Relaxed structures from a DFT study of these cases:
- bis(cyclopentadienyl)dimethylhafnium adsorbed on a full inhibitor layer of butanal (bound by butanal → C4H7O* + ½ H2; 3.8 per nm²) on bare Ru(0001)
- the reaction [C4H7O]* + HfCp2Me2 → Me* + [C4H7O]Hf(C5H5)2Me* (HfCp2Me2 = bis(cyclopentadienyl)dimethylhafnium) at a full inhibitor layer of butanal (bound by butanal → C4H7O* + ½ H2; 3.8 per nm²) on bare Ru(0001)
- the reaction HfCp2Me2 → C12H15Hf* + H* (by C-H scission; HfCp2Me2 = bis(cyclopentadienyl)dimethylhafnium) at a full inhibitor layer of butanal (bound by butanal → C4H7O* + ½ H2; 3.8 per nm²) on bare Ru(0001)
- bis(cyclopentadienyl)dimethylhafnium adsorbed on a full inhibitor layer of butanal (bound by butanal → C4H7O* + ½ H2; 3.8 per nm²), less one molecule per cell, on bare Ru(0001)
- the reaction [C4H7O]* + HfCp2Me2 → Me* + [C4H7O]Hf(C5H5)2Me* (HfCp2Me2 = bis(cyclopentadienyl)dimethylhafnium) at a full inhibitor layer of butanal (bound by butanal → C4H7O* + ½ H2; 3.8 per nm²), less one molecule per cell, on bare Ru(0001)
- the reaction HfCp2Me2 → C12H15Hf* + H* (by C-H scission; HfCp2Me2 = bis(cyclopentadienyl)dimethylhafnium) at a full inhibitor layer of butanal (bound by butanal → C4H7O* + ½ H2; 3.8 per nm²), less one molecule per cell, on bare Ru(0001)

They can include metastable forms and reference structures, such as a clean host or a free molecule. Learned potentials proposed many of the starting structures, and made any amorphous part.

A slab (C24H42O6Ru100), relaxed in r2SCAN+rVV10 with the first 50 atoms held:
172
Lattice="13.485 0 0 -6.7425 11.6784 0 0 0 25" pbc="T T F"
Ru 0 1.557 6
Ru 2.697 1.557 6
Ru 5.394 1.557 6
Ru 8.091 1.557 6
Ru 10.788 1.557 6
Ru -1.349 3.893 6
Ru 1.348 3.893 6
Ru 4.045 3.893 6
Ru 6.742 3.893 6
Ru 9.439 3.893 6
Ru -2.697 6.229 6
Ru 0 6.229 6
Ru 2.697 6.229 6
Ru 5.394 6.229 6
Ru 8.091 6.229 6
Ru -4.046 8.564 6
Ru -1.349 8.564 6
Ru 1.348 8.564 6
Ru 4.045 8.564 6
Ru 6.742 8.564 6
Ru -5.394 10.9 6
Ru -2.697 10.9 6
Ru 0 10.9 6
Ru 2.697 10.9 6
Ru 5.394 10.9 6
Ru 1.348 0.779 8.126
Ru 4.045 0.779 8.126
Ru 6.742 0.779 8.126
Ru 9.439 0.779 8.126
Ru 12.136 0.779 8.126
Ru 0 3.114 8.126
Ru 2.697 3.114 8.126
Ru 5.394 3.114 8.126
Ru 8.091 3.114 8.126
Ru 10.788 3.114 8.126
Ru -1.349 5.45 8.126
Ru 1.348 5.45 8.126
Ru 4.045 5.45 8.126
Ru 6.742 5.45 8.126
Ru 9.439 5.45 8.126
Ru -2.697 7.786 8.126
Ru 0 7.786 8.126
Ru 2.697 7.786 8.126
Ru 5.394 7.786 8.126
Ru 8.091 7.786 8.126
Ru -4.046 10.121 8.126
Ru -1.349 10.121 8.126
Ru 1.348 10.121 8.126
Ru 4.045 10.121 8.126
Ru 6.742 10.121 8.126
Ru 2.697 1.555 10.229
Ru 5.394 1.56 10.249
Ru 8.086 1.563 10.238
Ru 10.803 1.558 10.219
Ru -1.355 3.885 10.249
Ru 1.331 3.879 10.237
Ru 9.437 3.888 10.247
Ru 8.086 6.23 10.239
Ru -1.342 8.558 10.241
Ru 4.038 8.559 10.243
Ru 6.751 8.56 10.236
Ru -5.398 10.902 10.248
Ru -2.69 10.894 10.245
Ru -0.009 10.905 10.245
Ru 2.701 10.883 10.23
Ru 5.377 10.905 10.247
Ru -0.007 1.553 10.255
Ru 4.051 3.875 10.26
Ru 6.722 3.903 10.287
Ru -2.693 6.236 10.276
Ru 0.001 6.223 10.271
Ru 2.689 6.246 10.265
Ru 5.4 6.217 10.259
Ru 1.354 8.547 10.27
Ru -4.042 8.558 10.278
Ru 3.992 0.744 12.344
Ru 9.392 0.736 12.333
Ru 1.326 0.771 12.268
Ru 6.772 0.777 12.275
Ru 12.157 0.776 12.284
Ru 8.136 3.123 12.281
Ru 10.707 3.12 12.323
Ru 2.648 3.162 12.277
Ru -1.363 5.399 12.301
Ru 1.377 5.43 12.303
Ru 4.073 5.442 12.271
Ru 9.447 5.468 12.287
Ru 0.02 7.745 12.324
Ru 5.405 7.785 12.285
Ru 8.072 7.801 12.322
Ru -4.065 10.134 12.287
Ru -1.319 10.11 12.292
Ru 1.353 10.11 12.264
Ru 4.084 10.134 12.3
Ru 6.75 10.166 12.264
Ru -0.059 3.068 12.424
Ru 5.337 3.071 12.364
Ru 6.735 5.427 12.402
Ru -2.655 7.759 12.386
Ru 2.715 7.762 12.422
O 1.968 4.229 14.029
O 9.398 2.889 14.081
H 5.159 7.992 14.223
C 4.159 8.561 14.175
C 8.328 0.709 14.284
H 7.371 1.284 14.279
O 4.915 2.605 14.331
C 0.909 3.44 14.341
C 7.906 6.322 14.304
H -0.375 8.025 14.341
C -1.372 8.578 14.258
O -1.304 9.886 14.319
O 4.266 9.867 14.312
C 4.618 1.306 14.405
C 9.469 1.563 14.351
H -0.523 5.002 14.428
H 8.919 5.833 14.361
O 7.889 7.631 14.353
H -4.066 10.373 14.375
C 3.285 0.815 14.45
C -0.425 3.906 14.456
H 2.548 1.602 14.568
C 6.817 5.469 14.638
C -2.527 7.812 14.599
C 3.017 7.816 14.613
H 1.044 10.31 14.571
H 5.406 0.633 14.757
H 3.557 5.704 14.794
H 1.161 2.554 14.925
H 5.919 6.014 14.922
H -3.388 8.414 14.878
H 10.324 1.248 14.95
H -2.723 5.668 14.975
H 2.248 8.461 15.038
H 6.784 3.337 15.055
C 1.563 11.127 15.113
C -3.853 11.19 15.114
H -1.196 2.13 15.343
H 11.151 3.465 15.341
H 2.589 10.791 15.264
H -5.953 11.668 15.325
C 3.231 6.549 15.418
C -1.284 3.214 15.488
C 7.099 4.266 15.523
H 1.128 6.074 15.509
C -2.359 6.577 15.465
H -1.291 6.413 15.644
H 8.177 4.192 15.692
H -3.02 10.787 15.694
C -5.115 11.341 15.95
H 4.046 6.721 16.135
C 1.978 6.163 16.187
H -0.2 11.574 16.315
H -5.397 10.392 16.41
C 0.851 11.317 16.45
H 9.34 6.91 16.649
H 1.776 0.403 16.741
H 5.279 4.39 16.681
H 2.101 5.207 16.698
C -3.076 6.748 16.803
C -0.846 3.573 16.91
C 6.358 4.403 16.851
H 1.74 6.926 16.933
H 8.069 0.44 17.022
H 0.895 10.401 17.042
H 0.176 3.24 17.102
H -0.874 4.653 17.071
H -2.684 7.611 17.348
H 6.614 5.334 17.363
H -2.953 5.863 17.431
H 6.6 3.572 17.517
H -1.5 3.106 17.649

A slab (C32H51HfO5Ru100), relaxed in r2SCAN+rVV10 with the first 50 atoms held:
189
Lattice="13.485 0 0 -6.7425 11.6784 0 0 0 27.5" pbc="T T F"
Ru 0 1.557 6
Ru 2.697 1.557 6
Ru 5.394 1.557 6
Ru 8.091 1.557 6
Ru 10.788 1.557 6
Ru -1.349 3.893 6
Ru 1.348 3.893 6
Ru 4.045 3.893 6
Ru 6.742 3.893 6
Ru 9.439 3.893 6
Ru -2.697 6.229 6
Ru 0 6.229 6
Ru 2.697 6.229 6
Ru 5.394 6.229 6
Ru 8.091 6.229 6
Ru -4.046 8.564 6
Ru -1.349 8.564 6
Ru 1.348 8.564 6
Ru 4.045 8.564 6
Ru 6.742 8.564 6
Ru -5.394 10.9 6
Ru -2.697 10.9 6
Ru 0 10.9 6
Ru 2.697 10.9 6
Ru 5.394 10.9 6
Ru 1.348 0.779 8.126
Ru 4.045 0.779 8.126
Ru 6.742 0.779 8.126
Ru 9.439 0.779 8.126
Ru 12.136 0.779 8.126
Ru 0 3.114 8.126
Ru 2.697 3.114 8.126
Ru 5.394 3.114 8.126
Ru 8.091 3.114 8.126
Ru 10.788 3.114 8.126
Ru -1.349 5.45 8.126
Ru 1.348 5.45 8.126
Ru 4.045 5.45 8.126
Ru 6.742 5.45 8.126
Ru 9.439 5.45 8.126
Ru -2.697 7.786 8.126
Ru 0 7.786 8.126
Ru 2.697 7.786 8.126
Ru 5.394 7.786 8.126
Ru 8.091 7.786 8.126
Ru -4.046 10.121 8.126
Ru -1.349 10.121 8.126
Ru 1.348 10.121 8.126
Ru 4.045 10.121 8.126
Ru 6.742 10.121 8.126
Ru 10.8 1.545 10.23
Ru 5.387 1.562 10.238
Ru 1.344 3.889 10.237
Ru 9.442 3.882 10.23
Ru 2.698 6.221 10.248
Ru -1.354 8.558 10.225
Ru 1.357 8.559 10.249
Ru 4.048 8.562 10.233
Ru 6.743 8.557 10.244
Ru -0.008 10.894 10.245
Ru -0.006 1.561 10.261
Ru 2.696 1.551 10.251
Ru 8.096 1.559 10.255
Ru -1.347 3.88 10.263
Ru 4.05 3.885 10.254
Ru 6.723 3.895 10.29
Ru -2.702 6.243 10.253
Ru 0.003 6.221 10.25
Ru 5.393 6.228 10.262
Ru 8.074 6.231 10.256
Ru -4.052 8.561 10.262
Ru -5.397 10.898 10.251
Ru -2.702 10.893 10.262
Ru 2.694 10.906 10.251
Ru 5.383 10.894 10.261
Ru 1.334 0.757 12.272
Ru 6.744 0.758 12.258
Ru 12.129 0.766 12.283
Ru 2.683 3.108 12.293
Ru 8.15 3.148 12.284
Ru 10.732 3.11 12.307
Ru -1.373 5.435 12.268
Ru 1.359 5.436 12.319
Ru 4.064 5.427 12.275
Ru 9.438 5.48 12.254
Ru 0.032 7.767 12.303
Ru 2.692 7.761 12.287
Ru 8.097 7.76 12.288
Ru -4.058 10.097 12.288
Ru -1.317 10.092 12.298
Ru 1.357 10.12 12.266
Ru 4.019 10.106 12.314
Ru 6.756 10.116 12.329
Ru 4.004 0.738 12.397
Ru 9.379 0.756 12.415
Ru -0.018 3.079 12.37
Ru 5.365 3.065 12.354
Ru 6.745 5.426 12.405
Ru -2.692 7.747 12.409
Ru 5.387 7.809 12.387
O 9.584 3.077 14.111
H -0.143 7.852 14.135
C -1.206 8.4 14.115
C 4.456 8.675 14.185
H 4.087 9.753 14.237
C 5.01 1.142 14.334
O 5.424 2.432 14.318
H 2.181 3.281 14.318
C 1.182 3.813 14.258
H -1.227 5.652 14.329
H 2.677 7.337 14.297
O -1.156 9.694 14.332
C 9.688 1.756 14.4
O 1.242 5.123 14.365
C 5.878 8.641 14.409
O 6.636 9.732 14.352
C 8.542 0.925 14.467
H 7.603 1.494 14.481
H 5.771 0.387 14.582
C 3.645 0.81 14.574
H 0.995 1.103 14.609
C 0.027 3.019 14.552
C 6.952 5.171 14.627
C -2.269 7.546 14.562
H -3.243 10.338 14.677
H 6.666 4.13 14.797
H 7.993 5.453 14.805
H 1.216 10.573 14.846
H 10.601 1.463 14.924
H 3.061 1.685 14.851
H 6.189 5.933 14.859
C 3.54 7.707 14.912
H 12.782 1.039 14.971
H -0.811 3.582 14.961
H 6.263 7.819 15.012
C 0.197 1.643 15.146
H -2.786 5.535 15.141
C -1.897 6.17 15.057
H 4.111 6.79 15.101
H -3.015 8.06 15.167
H -4.669 11.196 15.228
C -3.575 11.216 15.242
C 1.808 11.368 15.327
H 2.834 10.998 15.395
H 4.181 4.434 15.634
H 8.287 7.761 15.615
H 2.188 9.011 15.987
H -0.093 6.606 16.164
C 2.914 8.231 16.201
C -1.091 6.209 16.359
C 0.526 1.669 16.638
H 5.59 2.386 16.551
C 4.589 4.356 16.634
C 8.117 7.423 16.63
H 6.984 0.356 16.676
H 8.08 2.746 16.718
H 9.376 3.939 16.701
H 2.385 7.425 16.714
H -1.99 10.943 16.694
C -3.075 11.073 16.681
C 1.249 11.613 16.729
H 1.455 2.216 16.822
H -0.969 5.21 16.786
H 3.671 8.645 16.874
H 0.639 0.656 17.032
Hf 6.901 5.244 17.027
C 5.331 3.26 17.123
H -3.573 6.192 17.068
H -1.571 6.853 17.1
H 6.147 8.343 17.136
H -0.27 2.167 17.198
C 8.451 3.649 17.21
H -3.526 10.201 17.163
H 3.417 0.279 17.273
H 8.621 0.633 17.285
H 1.185 10.68 17.295
C 8.979 6.615 17.396
C 6.98 7.721 17.427
H 4.019 6.283 17.61
C 4.519 5.329 17.663
H 8.71 3.378 18.238
C 5.711 3.539 18.453
C 8.389 6.416 18.667
C 7.167 7.121 18.691
C 5.203 4.811 18.794
H 6.294 2.894 19.092
H 8.806 5.829 19.472
H 6.49 7.195 19.526
H 5.3 5.292 19.754

A slab (C32H51HfO5Ru100), relaxed in r2SCAN+rVV10 with the first 50 atoms held:
189
Lattice="13.485 0 0 -6.7425 11.6784 0 0 0 27.5" pbc="T T F"
Ru 0 1.557 6
Ru 2.697 1.557 6
Ru 5.394 1.557 6
Ru 8.091 1.557 6
Ru 10.788 1.557 6
Ru -1.349 3.893 6
Ru 1.348 3.893 6
Ru 4.045 3.893 6
Ru 6.742 3.893 6
Ru 9.439 3.893 6
Ru -2.697 6.229 6
Ru 0 6.229 6
Ru 2.697 6.229 6
Ru 5.394 6.229 6
Ru 8.091 6.229 6
Ru -4.046 8.564 6
Ru -1.349 8.564 6
Ru 1.348 8.564 6
Ru 4.045 8.564 6
Ru 6.742 8.564 6
Ru -5.394 10.9 6
Ru -2.697 10.9 6
Ru 0 10.9 6
Ru 2.697 10.9 6
Ru 5.394 10.9 6
Ru 1.348 0.779 8.126
Ru 4.045 0.779 8.126
Ru 6.742 0.779 8.126
Ru 9.439 0.779 8.126
Ru 12.136 0.779 8.126
Ru 0 3.114 8.126
Ru 2.697 3.114 8.126
Ru 5.394 3.114 8.126
Ru 8.091 3.114 8.126
Ru 10.788 3.114 8.126
Ru -1.349 5.45 8.126
Ru 1.348 5.45 8.126
Ru 4.045 5.45 8.126
Ru 6.742 5.45 8.126
Ru 9.439 5.45 8.126
Ru -2.697 7.786 8.126
Ru 0 7.786 8.126
Ru 2.697 7.786 8.126
Ru 5.394 7.786 8.126
Ru 8.091 7.786 8.126
Ru -4.046 10.121 8.126
Ru -1.349 10.121 8.126
Ru 1.348 10.121 8.126
Ru 4.045 10.121 8.126
Ru 6.742 10.121 8.126
Ru 2.691 1.561 10.232
Ru 5.402 1.556 10.243
Ru 8.094 1.564 10.245
Ru 10.805 1.551 10.233
Ru 4.044 3.889 10.236
Ru 9.438 3.885 10.247
Ru 6.737 8.549 10.231
Ru -1.349 8.562 10.229
Ru 4.043 8.563 10.23
Ru -5.402 10.91 10.249
Ru -2.682 10.883 10.23
Ru -0.01 10.907 10.245
Ru 2.708 10.892 10.243
Ru -0.009 1.563 10.275
Ru -1.346 3.879 10.283
Ru 1.343 3.892 10.262
Ru 6.734 3.886 10.285
Ru -2.709 6.239 10.259
Ru 0.003 6.217 10.258
Ru 2.687 6.229 10.255
Ru 5.396 6.222 10.256
Ru 8.08 6.235 10.272
Ru -4.058 8.547 10.277
Ru 1.352 8.555 10.252
Ru 5.385 10.907 10.268
Ru 4.005 0.741 12.331
Ru 1.356 0.776 12.296
Ru 6.775 0.795 12.296
Ru 12.154 0.751 12.304
Ru 2.77 3.129 12.295
Ru 5.334 3.113 12.314
Ru 8.149 3.14 12.303
Ru 10.729 3.125 12.321
Ru -1.384 5.448 12.273
Ru 1.33 5.441 12.35
Ru 6.727 5.423 12.343
Ru 4.031 5.481 12.267
Ru 9.43 5.485 12.272
Ru 0.019 7.773 12.307
Ru 2.677 7.783 12.283
Ru -4.033 10.125 12.261
Ru -1.308 10.12 12.304
Ru 1.369 10.113 12.267
Ru 4.059 10.099 12.319
Ru 6.776 10.119 12.299
Ru 9.412 0.741 12.358
Ru -0.03 3.087 12.4
Ru -2.691 7.762 12.383
Ru 5.338 7.769 12.396
Ru 8.054 7.819 12.351
O 3.934 2.843 14.133
O 9.315 2.909 14.145
C -1.301 8.483 14.148
O 7.239 8.995 14.089
C 2.888 0.62 14.237
H 1.902 1.157 14.24
H -0.269 7.928 14.195
C 8.305 0.672 14.256
H 7.3 1.18 14.285
C 4.014 1.504 14.347
C 6.133 8.238 14.338
C 4.794 8.755 14.31
O -1.239 9.783 14.325
H 4.76 9.879 14.299
C 9.406 1.581 14.382
O 1.039 5.194 14.379
H -1.295 5.852 14.443
H -4.131 10.118 14.372
H 1.184 10.204 14.402
C 0.833 3.896 14.502
H 7.29 5.297 14.494
C -0.431 3.26 14.587
H 5.456 5.419 14.606
C -2.405 7.665 14.555
H -1.296 3.91 14.686
H 12.336 1.226 14.806
H 1.709 3.306 14.801
H 6.249 3.827 14.757
H 2.747 8.237 14.784
C 6.359 4.903 14.948
H 6.323 7.357 14.949
H 4.864 1.175 14.951
H 10.242 1.279 15.014
C -3.875 11 15.01
C 1.623 11.038 14.999
H -2.924 5.642 15.095
C -2.055 6.31 15.106
H -3.189 8.203 15.087
H 2.675 10.78 15.135
C 3.755 8.13 15.219
H 3.932 7.051 15.275
C -0.566 1.976 15.369
H -2.867 10.78 15.362
H 0.418 1.527 15.511
H 8.59 6.766 15.644
H -5.905 11.054 15.766
H 3.564 4.959 16.067
C -4.885 10.99 16.151
H -0.164 11.314 16.187
C 0.882 11.038 16.331
H -0.469 6.926 16.44
H 8.513 3.025 16.514
C -1.415 6.381 16.492
H 4.47 2.525 16.635
H 11.275 2.662 16.616
C 3.766 8.736 16.623
H 3.672 9.823 16.594
C -1.219 2.211 16.73
C 8.346 6.579 16.68
H -4.803 10.062 16.721
H 2.034 0.152 16.829
H 0.9 10.043 16.781
H 7.053 2.115 16.913
H -1.202 5.382 16.88
H 8.083 0.07 17.023
C 4.048 4.671 16.99
H 6.736 8.066 17.062
H 4.701 8.507 17.137
C 7.691 2.942 17.233
Hf 6.566 4.873 17.213
H -2.073 6.895 17.197
H 2.941 8.347 17.224
H 12.149 1.274 17.281
H -0.612 2.888 17.337
C 4.511 3.376 17.296
H 9.716 4.922 17.252
C 7.352 7.259 17.427
C 8.94 5.619 17.525
C 4.335 5.507 18.096
H 8.127 2.663 18.199
H 4.101 6.556 18.18
C 5.065 3.395 18.596
C 7.348 6.731 18.736
C 8.316 5.704 18.794
H 5.515 2.557 19.104
C 4.956 4.71 19.095
H 6.705 7.047 19.542
H 8.54 5.087 19.652
H 5.28 5.048 20.067

A slab (C20H35O5Ru100), relaxed in r2SCAN+rVV10 with the first 50 atoms held:
160
Lattice="13.485 0 0 -6.7425 11.6784 0 0 0 25" pbc="T T F"
Ru 0 1.557 6
Ru 2.697 1.557 6
Ru 5.394 1.557 6
Ru 8.091 1.557 6
Ru 10.788 1.557 6
Ru -1.349 3.893 6
Ru 1.348 3.893 6
Ru 4.045 3.893 6
Ru 6.742 3.893 6
Ru 9.439 3.893 6
Ru -2.697 6.229 6
Ru 0 6.229 6
Ru 2.697 6.229 6
Ru 5.394 6.229 6
Ru 8.091 6.229 6
Ru -4.046 8.564 6
Ru -1.349 8.564 6
Ru 1.348 8.564 6
Ru 4.045 8.564 6
Ru 6.742 8.564 6
Ru -5.394 10.9 6
Ru -2.697 10.9 6
Ru 0 10.9 6
Ru 2.697 10.9 6
Ru 5.394 10.9 6
Ru 1.348 0.779 8.126
Ru 4.045 0.779 8.126
Ru 6.742 0.779 8.126
Ru 9.439 0.779 8.126
Ru 12.136 0.779 8.126
Ru 0 3.114 8.126
Ru 2.697 3.114 8.126
Ru 5.394 3.114 8.126
Ru 8.091 3.114 8.126
Ru 10.788 3.114 8.126
Ru -1.349 5.45 8.126
Ru 1.348 5.45 8.126
Ru 4.045 5.45 8.126
Ru 6.742 5.45 8.126
Ru 9.439 5.45 8.126
Ru -2.697 7.786 8.126
Ru 0 7.786 8.126
Ru 2.697 7.786 8.126
Ru 5.394 7.786 8.126
Ru 8.091 7.786 8.126
Ru -4.046 10.121 8.126
Ru -1.349 10.121 8.126
Ru 1.348 10.121 8.126
Ru 4.045 10.121 8.126
Ru 6.742 10.121 8.126
Ru 2.694 1.562 10.236
Ru 5.406 1.557 10.245
Ru 8.093 1.565 10.247
Ru 10.805 1.551 10.237
Ru 4.046 3.889 10.245
Ru 5.394 6.219 10.242
Ru -1.346 8.568 10.23
Ru 4.043 8.561 10.229
Ru 6.738 8.55 10.233
Ru -2.679 10.887 10.233
Ru 2.708 10.89 10.246
Ru -0.009 1.561 10.277
Ru -1.349 3.877 10.28
Ru 1.344 3.89 10.262
Ru 6.732 3.89 10.28
Ru 9.437 3.883 10.254
Ru -2.706 6.239 10.254
Ru 0.003 6.217 10.253
Ru 2.689 6.23 10.25
Ru 8.082 6.234 10.252
Ru -4.055 8.552 10.271
Ru 1.353 8.554 10.256
Ru -5.405 10.91 10.254
Ru -0.01 10.909 10.25
Ru 5.387 10.903 10.27
Ru 4.013 0.748 12.335
Ru 12.153 0.746 12.307
Ru 1.361 0.78 12.301
Ru 6.777 0.799 12.306
Ru 2.77 3.133 12.296
Ru 5.337 3.145 12.341
Ru 10.72 3.118 12.324
Ru 8.133 3.168 12.322
Ru -1.379 5.448 12.269
Ru 1.321 5.446 12.342
Ru 6.727 5.442 12.293
Ru 4.059 5.476 12.272
Ru 9.404 5.491 12.27
Ru 0.008 7.768 12.301
Ru 2.681 7.788 12.288
Ru 8.056 7.813 12.342
Ru -4.032 10.131 12.261
Ru -1.311 10.116 12.319
Ru 1.371 10.109 12.273
Ru 4.05 10.089 12.312
Ru 6.769 10.108 12.311
Ru 9.412 0.736 12.362
Ru -0.038 3.087 12.393
Ru -2.697 7.768 12.366
Ru 5.349 7.757 12.389
O 3.932 2.871 14.126
O 9.362 2.915 14.133
O 7.285 8.923 14.089
C 2.892 0.654 14.239
H 1.904 1.19 14.227
H -0.379 7.845 14.247
C -1.373 8.434 14.188
C 8.329 0.689 14.271
H 7.332 1.213 14.29
O -1.269 9.738 14.333
C 4.011 1.541 14.368
C 9.44 1.59 14.38
O 0.927 5.249 14.357
C 6.217 8.123 14.359
C 4.871 8.599 14.374
H 4.792 9.709 14.405
H -4.124 10.154 14.354
C 0.788 3.947 14.501
H -1.514 5.808 14.525
C -2.534 7.674 14.543
H 1.194 10.233 14.517
C -0.449 3.26 14.581
H -1.337 3.881 14.675
H 12.382 1.208 14.82
H 1.693 3.403 14.8
H 2.834 8.019 14.792
H -3.23 5.678 14.943
H 6.46 7.214 14.912
H 4.848 1.231 14.996
H 10.28 1.285 15.005
H -3.332 8.247 15.012
C -3.878 11.031 15.004
C -2.33 6.29 15.093
C 1.624 11.089 15.078
H 4.03 6.799 15.167
C 3.843 7.877 15.217
H 2.671 10.83 15.265
C -0.536 1.978 15.372
H -2.874 10.807 15.365
H 0.462 1.56 15.5
H -5.918 11.074 15.73
C -4.905 11.004 16.129
H -0.21 11.392 16.179
C 0.846 11.207 16.384
H 11.31 2.625 16.646
C -1.918 6.282 16.564
C -1.173 2.199 16.743
H -0.976 6.818 16.698
C 3.852 8.351 16.67
H 3.659 9.424 16.74
H -4.833 10.068 16.686
H 2.004 0.155 16.822
H -1.783 5.261 16.927
H 7.977 0.352 16.988
H 0.914 10.285 16.965
H 4.825 8.159 17.128
H -2.679 6.767 17.181
H 12.232 1.261 17.296
H -0.573 2.894 17.336
H 3.092 7.832 17.256

A slab (C32H51HfO5Ru100), relaxed in r2SCAN+rVV10 with the first 50 atoms held:
189
Lattice="13.485 0 0 -6.7425 11.6784 0 0 0 27.5" pbc="T T F"
Ru 0 1.557 6
Ru 2.697 1.557 6
Ru 5.394 1.557 6
Ru 8.091 1.557 6
Ru 10.788 1.557 6
Ru -1.349 3.893 6
Ru 1.348 3.893 6
Ru 4.045 3.893 6
Ru 6.742 3.893 6
Ru 9.439 3.893 6
Ru -2.697 6.229 6
Ru 0 6.229 6
Ru 2.697 6.229 6
Ru 5.394 6.229 6
Ru 8.091 6.229 6
Ru -4.046 8.564 6
Ru -1.349 8.564 6
Ru 1.348 8.564 6
Ru 4.045 8.564 6
Ru 6.742 8.564 6
Ru -5.394 10.9 6
Ru -2.697 10.9 6
Ru 0 10.9 6
Ru 2.697 10.9 6
Ru 5.394 10.9 6
Ru 1.348 0.779 8.126
Ru 4.045 0.779 8.126
Ru 6.742 0.779 8.126
Ru 9.439 0.779 8.126
Ru 12.136 0.779 8.126
Ru 0 3.114 8.126
Ru 2.697 3.114 8.126
Ru 5.394 3.114 8.126
Ru 8.091 3.114 8.126
Ru 10.788 3.114 8.126
Ru -1.349 5.45 8.126
Ru 1.348 5.45 8.126
Ru 4.045 5.45 8.126
Ru 6.742 5.45 8.126
Ru 9.439 5.45 8.126
Ru -2.697 7.786 8.126
Ru 0 7.786 8.126
Ru 2.697 7.786 8.126
Ru 5.394 7.786 8.126
Ru 8.091 7.786 8.126
Ru -4.046 10.121 8.126
Ru -1.349 10.121 8.126
Ru 1.348 10.121 8.126
Ru 4.045 10.121 8.126
Ru 6.742 10.121 8.126
Ru 0.007 1.557 10.242
Ru 10.769 1.558 10.222
Ru -2.7 6.223 10.249
Ru 0.009 6.226 10.249
Ru 2.692 6.223 10.232
Ru 5.398 6.234 10.245
Ru 8.097 6.232 10.246
Ru -1.362 8.556 10.225
Ru 1.349 8.553 10.235
Ru 4.055 8.561 10.248
Ru 6.746 8.567 10.231
Ru -0.02 10.897 10.242
Ru 2.715 10.907 10.222
Ru 2.695 1.552 10.274
Ru 5.399 1.562 10.256
Ru 8.099 1.563 10.254
Ru -1.348 3.899 10.262
Ru 1.36 3.907 10.291
Ru 4.043 3.886 10.251
Ru 6.753 3.884 10.281
Ru 9.425 3.886 10.267
Ru -4.037 8.564 10.254
Ru -5.39 10.918 10.272
Ru -2.698 10.903 10.272
Ru 5.393 10.905 10.251
Ru 1.374 10.122 12.23
Ru 6.739 0.732 12.274
Ru 12.109 0.776 12.307
Ru -0.007 3.139 12.288
Ru 2.766 3.123 12.32
Ru 5.338 3.147 12.305
Ru 10.779 3.136 12.28
Ru -1.366 5.447 12.273
Ru 6.762 5.435 12.285
Ru 9.448 5.431 12.286
Ru 4.046 5.468 12.262
Ru -0.025 7.845 12.271
Ru 2.707 7.828 12.285
Ru 8.101 7.782 12.289
Ru -4.032 10.125 12.288
Ru -1.358 10.052 12.319
Ru 4.05 10.135 12.262
Ru 6.745 10.101 12.301
Ru 4.056 0.746 12.415
Ru 1.302 0.764 12.372
Ru 9.361 0.776 12.406
Ru 8.114 3.116 12.365
Ru 1.345 5.461 12.438
Ru -2.736 7.719 12.416
Ru 5.428 7.74 12.361
O 4.206 3.183 14.145
O -0.677 8.842 14.101
C 8.176 0.299 14.201
H 7.054 0.438 14.221
C 2.604 6.531 14.22
H 7.769 7.948 14.199
C 6.703 8.387 14.183
C 12.016 2.091 14.291
H 3.59 6.003 14.315
C -1.558 7.844 14.332
O 2.642 7.838 14.314
O 6.637 9.688 14.343
H 1.534 9.784 14.341
C 12.453 0.699 14.444
C 4.715 1.97 14.406
O 8.337 2.72 14.401
C 8.876 1.511 14.493
C 0.86 2.098 14.536
H 11.014 2.467 14.482
C -0.304 2.949 14.457
H 6.99 5.733 14.493
C 5.686 7.459 14.545
C 0.438 0.726 14.563
C -2.944 7.957 14.595
C 3.936 0.817 14.65
H 5.76 1.993 14.728
H -0.336 4.008 14.652
C 1.485 5.745 14.656
H -1.092 6.914 14.682
H 1.828 2.466 14.825
H -3.342 8.953 14.779
H 5.107 11.549 14.779
H 2.896 1.012 14.855
H 5.332 5.351 14.937
H 2.949 10.645 14.895
C 1.853 10.693 14.892
H -5.739 11.57 14.95
H 0.661 6.398 14.951
H 4.814 7.906 15.022
C 6.11 6.106 15.07
H -1.373 10.935 15.092
H 9.723 1.403 15.186
H -3.003 5.917 15.204
H 8.915 6.665 15.205
C -3.523 6.853 15.45
H 2.754 4.22 15.502
C -2.236 11.422 15.55
H -2.988 10.636 15.657
C 1.886 4.818 15.794
H 1.093 4.126 16.064
H 10.125 3.567 16.218
H 0.242 10.397 16.315
C 1.323 10.525 16.313
C 6.504 6.152 16.549
H -1.118 5.017 16.567
Hf -0.675 1.865 16.656
H 7.265 6.912 16.734
H 3.048 6.334 16.843
H 1.769 9.639 16.769
H 5.992 10.756 16.807
C 4.869 0.279 16.938
H 5.707 0.979 16.884
H 6.891 5.185 16.878
C -3.385 7.171 16.938
H 1.57 11.398 16.924
C 10.863 3.428 17
C 2.229 5.638 17.041
H 4.331 11.29 17.054
H 1.761 0.712 17.215
C -1.443 4.193 17.185
H 5.634 6.4 17.162
H -2.337 7.339 17.204
H -3.939 8.079 17.193
C 5.376 11.523 17.292
H 4.025 0.803 17.389
H 2.051 2.437 17.419
H 1.37 6.232 17.369
C 1.325 1.64 17.605
H 9.72 6.356 17.557
H -1.584 11.145 17.609
H 2.53 4.987 17.867
C 10.801 2.475 18.042
H 10.033 1.729 18.175
C -0.783 3.715 18.34
H 5.484 11.415 18.377
H 1.237 1.528 18.69
H 0.151 4.083 18.736
C 11.937 2.649 18.865
H 12.193 2.049 19.724
